Simulation summary

With r²SCAN, we obtain for LaPdNi3B in P6/mmm a DOS within ~0.4 eV of E_F of 0.440 states/eV per atom.